Calculated properties

r²SCAN gives the Mo-terminated A15 Mo3Al(001) / 4 atomic planes of hcp Ru(0001) / Mo-terminated A15 Mo3Al(001) junction (lowest layer named first, shared in-plane supercell holding 4:15:4 surface cells, peak strain 2.3%, angle between close-packed rows across the lower interface 14°, across the upper 14°) (remark: an idealized interface; a layer is distorted or partly rebuilt; a lower structure may exist) an interlayer spacing (between the lower Mo3Al and the Ru) of 1.32 Å, a shortest Al-Ru distance (between the lower Mo3Al and the Ru) of 2.51 Å and a shortest Mo-Ru distance (between the lower Mo3Al and the Ru) of 2.45 Å. RPBE on r²SCAN+rVV10 geometries gives a shorted MIM capacitor with a wurtzite Al0.67Sc0.33N(0001) dielectric and Pt(111) electrodes (single-domain film of 16 cation layers, minority cations ordered in zigzag chains, sharp interfaces, fcc Pt electrodes strained to the film lattice) (remark: the same calculation in r2SCAN+rVV10 missed its lab check; includes any change in the interface's bonding) a change in the electron barrier on polarization switching (pointing away from the electrode minus toward it) of -0.31 eV. RPBE//rev-vdW-DF2 predicts that CH3CO* → CH3C* + O* on Pt(111) has an activation barrier from the adsorbed reactant of 2.26 eV. r²SCAN gives RuAl (Pm-3m) (in shear on (112) along [-1-11], other stresses relaxed) a strain normal to the plane (at 1.4% shear strain) of 0.1 %, a strain normal to the plane (at 3.5% shear strain) of 0.4 %, a strain normal to the plane (at 7% shear strain) of 0.8 %, a strain normal to the plane (at 10.5% shear strain) of 1.3 %, a strain normal to the plane (at 14% shear strain) of 1.9 % and a strain normal to the plane (at 17.5% shear strain) of 2.5 %. DD-r²SCAN predicts that a complex of hydrogen at an interstitial site and a nitrogen vacancy in BN (F-43m, no. 216) (lowest formation energy configuration for each q) (remark: not checked against measurements) has a relaxation volume (charge +1, Fermi level at the valence band top) of 2.2 Å³, a relaxation volume (charge +1, Fermi level at the conduction band bottom) of 2.8 Å³, a slope of the formation energy with tensile biaxial strain in the (001) plane (charge +1, Fermi level at the valence band top) of -87 meV/%, a slope of the formation energy with tensile strain under uniaxial stress along [110] (charge +1, Fermi level at the valence band top, minimum over orientations) of -84 meV/% and a slope of the formation energy with tensile strain under uniaxial stress along [110] (charge +1, Fermi level at the valence band top, maximum over orientations) of -4 meV/%. transition-state theory on r²SCAN+rVV10 gives the etch step (*Si)2(*SiH)Si(NH2) + HF(g) + H2O(g) → (*Si)2SiF(NH2) + *SiH2 + H2O(g) (HF breaking the Si-Si dimer bond, with H2O as the proton's relay) on Si(100)-(2×1) surface with one NH2 and one H per dimer (all NH2 on the same side of the dimer row) (periodic slab with a lateral area of 1.18 nm²) (remark: this method missed its lab check on barriers) a log10 of the rate constant of crossing the barrier in s⁻¹ (from the adsorbed state, 25 °C) of -18.6, a log10 of the rate constant of crossing the barrier in s⁻¹ (from the adsorbed state, 250 °C) of -5.4 and a log10 of the rate constant of crossing the barrier in s⁻¹ (from the adsorbed state, 600 °C) of 1.7. DD-PBE0 on HSE06 geometries gives a complex of an oxygen vacancy and a hafnium-on-silicon substitution in α-quartz SiO2 (charge +1, spin 1/2, about C1 symmetry, nucleus: Hf with 3 O at 1.88 Å, part of the defect, 3.02 Å from the atom with the most spin) (remark: this charge is never the stable one; the isotropic part lacks core polarization) an isotropic ¹⁷⁷Hf hyperfine coupling a of 389 MHz and an axial ¹⁷⁷Hf hyperfine coupling b (A∥ = a + 2b) of 25.8 MHz. DD-r²SCAN predicts that N on As's site in zinc-blende GaAs (F-43m) (in its lowest form at each charge) has a relaxation volume (charge 0) of -29.3 Å³, a slope of the formation energy with tensile biaxial strain in the (001) plane (charge 0) of 157 meV/% and a slope of the formation energy with tensile strain under uniaxial stress along [110] (charge 0) of 77 meV/%. transition-state theory on HSE06-D3(BJ)//r²SCAN+rVV10 predicts that the etch step *TiF3 + HF(g) → *TiF3-F + H (on 1 O) (HF splitting its H-F bond; once the site has reacted with 3 HF) on clean anatase TiO2 (101) slab (lateral cell area of 1.16 nm²) (remark: not checked against measurements; a lower path may exist) has a log10 of the rate of crossing the barrier in s⁻¹ (from the gas at 1 Torr, per free site, 250 °C) of 2.7, a log10 of the rate of crossing the barrier in s⁻¹ (from the gas at 1 Torr, per free site, 600 °C) of 2.8, a log10 of the rate constant of crossing the barrier in s⁻¹ (from the adsorbed state, 25 °C) of -1.4, a log10 of the rate constant of crossing the barrier in s⁻¹ (from the adsorbed state, 250 °C) of 5.1 and a log10 of the rate constant of crossing the barrier in s⁻¹ (from the adsorbed state, 600 °C) of 8.5. HSE predicts that interstitial N in beta-Si3N4 (P63/m) (net spin 0 μB at charge -1 and 1 μB at charge -2, in a metastable form at charge -1) (remark: one charge is never the lowest (negative U); such values missed their lab check) has a relaxation energy (charge -1, from the geometry of charge -2) of 2.23 eV, a Huang Rhys factor (charge -1, from the geometry of charge -2) of 29, an effective phonon energy (charge -1, along the -1/-2 configuration coordinate) of 74 meV, an effective phonon energy (charge -2, along the -1/-2 configuration coordinate) of 72 meV and an emission width at 0 K (hole capture at charge -2) of 0.72 eV. HSE06 ΔSCF on r²SCAN+rVV10 geometries predicts that a surface Zr atom (bonded to 6 O, and to Cl of the adsorbate; 1.3 Å below the adsorbate-free surface's top heavy atom; one of 4 alike) beside reacted SiHCl3 (split into Cl2HSi (on O and Zr) and Cl (on Zr)) on clean m-ZrO2(-111) (θ = 0.75 nm⁻²) (remark: its lab check passed, but had no case like this; other products may be lower; less sure for a transition metal in a compound) has a core-level Zr 3d5/2 binding-energy shift (relative to the substrate's own line) of 0.09 eV. harmonic transition-state theory on rev-vdW-DF2 predicts that the step in which adsorbed NH3 and adsorbed F react to give adsorbed NH2 and adsorbed HF on Rh(111) (remark: this method missed its lab check on barriers) has a log10 of the backward rate constant in s⁻¹ (300 °C, per site at unit coverages) of 8.7. r²SCAN+rVV10//rev-vdW-DF2 predicts that the dissociation of adsorbed CH3NCH into adsorbed CH3N and CH on Si-terminated C49 TiSi2(021) (lattice parameters a < c < b) (remark: the same calculation in rev-vdW-DF2 missed its lab check) has an activation barrier from the adsorbed reactant of 0.75 eV. GGA-PBEsol gives the close-packed B-type step (triangular microfacet) on the (111) surface of NiSi2 (fluorite structure, unreconstructed, terrace ending in a whole Si-Ni-Si layer, one layer high, from the vicinal (331) surface with terraces 7.7 Å wide, lowest-energy edge termination in PBEsol at midway chemical potentials, whose least coordinated atom is Ni with 6 neighbours, stoichiometric, mean over the Si atoms with 7 neighbours within 2.80 Å) an outward displacement from the bulk site (normal to the vicinal surface) of 0.01 Å and a mean change in its bond lengths from the bulk of -0.6 %. r²SCAN predicts that a Ga atom (bonded to 5 O; 2.65 Å from the defect) at interstitial H (charge +1; as a hydroxyl; nearest metals Ga at 2.2 Å, Ga at 2.5 Å, Ga at 2.7 Å, In at 2.8 Å and Ga at 3.3 Å) in a-InGaZnO (In:Ga:Zn = 2:2:1) (remark: not checked against measurements; a learned potential made the glass; without the cell's charged background, about 0.2 eV higher per unit of positive charge; with the core hole its sign may differ) has an initial-state Ga 1s binding-energy shift (relative to its element's mean in the defect-free film) of 0.03 eV and an initial-state Ga 1s binding-energy shift (relative to the same atom without the defect) of 0.09 eV. r²SCAN+rVV10 predicts that B-alloyed layered hexagonal AlN (buckling fixed at zero) with an overall B cation fraction of 8.33% and doped and undoped layers alternating along the c axis (variable-cell relaxation to zero stress, Al44B4N48 supercell) has a mean Bader charge of Al of 2.52 e, a mean Bader charge of B of 2.25 e and a mean Bader charge of N of -2.50 e. r²SCAN+rVV10//rev-vdW-DF2 predicts that Mo(N(CH3)2)2(NH) adsorbed on Mo/N-terminated β-Mo2N(001) (remark: the same calculation in rev-vdW-DF2 missed its lab check) has a formation energy (against Mo(s), CH4(g), NH3(g) and H2(g)) of 1.68 eV. r²SCAN gives a complex of an indium vacancy and a zirconium-on-indium substitution in bixbyite In2O3 (net charge -2, on 6-fold In (In–O distance 2.18 Å) and 6-fold In (In–O distances 2.13 to 2.23 Å) sites) (remark: such values missed their lab check) an initial-state O 1s binding-energy shift from the perfect crystal (one atom 1.5 Å from the defect's centre) of -1.07 eV, an initial-state O 1s binding-energy shift from the perfect crystal (one atom 1.6 Å from the defect's centre) of -1.22 eV, an initial-state O 1s binding-energy shift from the perfect crystal (one atom 2.8 Å from the defect's centre) of -1.50 eV, an initial-state O 1s binding-energy shift from the perfect crystal (one atom 2.9 Å from the defect's centre, the lower in value of 2 sorts there) of -0.71 eV, an initial-state O 1s binding-energy shift from the perfect crystal (one atom 2.9 Å from the defect's centre, the higher in value of 2 sorts there) of -0.65 eV and an initial-state O 1s binding-energy shift from the perfect crystal (one atom 3.1 Å from the defect's centre) of -1.51 eV. r²SCAN+rVV10 predicts that rock-salt AlN with 18.8% of the cations replaced by Zn and 6.25% of the N atoms removed for charge neutrality (stress-free, Al39Zn9N45 SQS supercell, one configuration) has an effective coordination number of Al of 5.5, a mean bond length of Al of 2.011 Å, an effective coordination number of Zn of 5.1, a mean bond length of Zn of 2.097 Å, an effective coordination number of N of 5.7 and a mean bond length of N of 2.021 Å. HSE gives polar orthorhombic (space group No. 29) Hf0.5Zr0.5O2 co-substituted with La (12.5% of cation sites) and Si (6.25% of cation sites) plus compensating O-site vacancies (3.12% of O sites) (cell and ions relaxed to zero stress, single Hf13Zr13La4Si2O62 SQS cell, single-domain state, 1 along the long axis, 3 along P measured from the fluorite phase) (remark: not checked against measurements; the polar phase is strongly distorted; functionals disagree widely) a piezoelectric constant e33 of 0.56 C/m². r²SCAN on HSE06 geometries gives interstitial Fe in alpha-Al2O3 (R-3c) (charge +1, spin 3/2, about Ci symmetry, nucleus: Al with 6 O at 1.84 to 1.98 Å, 3.69 Å from the atom with the most spin, mean of 2 alike) a quadrupole coupling eQVzz/h of ²⁷Al of -2.57 MHz and a net spin on the atom (in its Voronoi cell) of 0.002 electrons. ωB97M-V//ωB97X-D3(BJ) predicts that the gas-phase oxidative addition Pt(PF3)3 + Si2H6 → Pt(SiH3)2(PF3)3 has a Eckart tunneling factor at the highest transition state (100 °C) of 1, a Eckart tunneling factor at the highest transition state (200 °C) of 1, a Eckart tunneling factor at the highest transition state (300 °C) of 1 and a Eckart tunneling factor at the highest transition state (400 °C) of 1. HSE06 on r²SCAN geometries gives the coherent twin boundary on (111) in GaP (F-43m) (a rotation twin, under 2% tensile biaxial strain in the plane) a step in an electron's potential energy across the fault (going towards the cation face) of 0.006 eV. HSE06 on r²SCAN+rVV10 geometries gives a Pca2_1 Hf0.5Zr0.5O2 (011) slab in vacuum (8 cation layers) (polarization along c, alternating Hf and Zr planes, 1 F⁻ adsorbed on the positive surface and as many H⁺ on the negative surface per 37 Å² cell) (remark: not checked against measurements; sensitive to the arrangement of H; the k-mesh can miss a band edge) an ionisation energy (polarization's positive face) of 9.06 eV, an ionisation energy (polarization's negative face) of 6.38 eV, an electron affinity (polarization's positive face) of 4.09 eV, an electron affinity (polarization's negative face) of 1.42 eV and a calculated band gap (counting any surface states) of 4.96 eV. r²SCAN with semicore states gives an O atom (bonded to 4 Zn at 1.92 to 1.97 Å) in non-crystalline Ga-Zn oxide of metal composition Ga:Zn = 1:5 (defect-free quenched configuration #2) (remark: such values missed their lab check; a learned potential made the glass; the sign means little, as η is near 1) a quadrupole coupling C_Q of ¹⁷O of 1.59 MHz. r²SCAN+rVV10 predicts that the reaction SiCl2(g) + Cl* → SiCl3* (insertion in a surface bond) at a surface Ge atom on Ge(111):Cl (1.25 nm² slab cell) (remark: not checked against measurements) has an activation barrier (from the adsorbed state) of 0.43 eV, a transition-state energy (relative to the separated reactants) of 0.15 eV, a reverse barrier of 1.84 eV and an overall barrier (largest rise from any state to a later one) of 0.43 eV. LDA gives w-AlN:Sc with Sc at 41.7% of cation sites ((0001)-oriented film at -3% epitaxial strain, biaxial, one Al28Sc20N48 special quasirandom structure, uniform switching through the hexagonal layered (h-BN-type) phase) a spontaneous polarization (half the charge switched along c) of 121.1 μC/cm². HSE06 on r²SCAN geometries gives an O atom (bonded to 2 In, 1 Ga and 1 Zn at 1.93 to 2.26 Å) in low-density amorphous InGaZnO4 (4.75 g/cm³) (defect-free quenched configuration #7) (remark: such values missed their lab check; a learned potential made the glass) a quadrupole coupling C_Q of ¹⁷O of 2.45 MHz. TASK gives β1-Ni3Si (remark: not checked against measurements) a Fermi surface area summed over both spins of 12.0 Å⁻², a mean Fermi velocity of 1.92 ×10⁵ m/s and a density of states at the Fermi level of 0.525 states/(eV atom). r²SCAN+rVV10//rev-vdW-DF2 predicts that Sc7Cl12 (R-3) (remark: not checked against measurements; has imaginary modes; its phonons are doubtful; open d shells are described poorly without a U; counts from a magnetic state of an element, which rev-vdW-DF2 finds nonmagnetic) has a harmonic enthalpy of formation at 298 K (from solid Sc and Cl2 gas at 1 bar) of -2.145 eV/atom. DLPNO-CCSD(T)/CBS//B3LYP-D4 plus ωB97M-V/SMD solvation gives the aqueous cleavage of the Si-H bond of Si(SiH3)(PH2)(OH)-H (a cluster model of silicon with phosphorus) by water (associative pathway in pure water, 3 extra explicit H2O) (remark: this method missed its lab check; in ωB97M-V/SMD it lies below a neighboring minimum, so is no barrier from that side) a Gibbs energy of the first transition state relative to the separated reactants (Si-O forms and 2 H transfers, 25 °C) of 91.1 kJ/mol. RPBE + transition-state theory with r²SCAN vibrations gives aluminum-on-nickel-site plus nickel monovacancy pair in Al3Ni5 (Cmmm, no. 65) (cell chosen so that a < b) (remark: the same calculation in r2SCAN missed its lab check on diffusion in compounds; a lower path may exist) a log10 of the defect's own diffusion coefficient in cm²/s at 300 °C (along b) of -18.9.